Calculated properties

| Crystal | System | Theory | Remark | Optical band gap widening [eV] | Hole optical effective mass [mₑ] | Bare free-carrier plasmon energy [eV] |
|---|---|---|---|---|---|---|
| InP (F-43m) with 6.25% of the In atoms replaced by Be (1.2×10²¹ cm⁻³) | neutral dopant repeated periodically, cell clamped at the dopant-free r2SCAN+rVV10 lattice, SO coupling ignored | HSE06 on r2SCAN geometries | this method missed its lab check | 0.517 | 0.536 | 1.78 |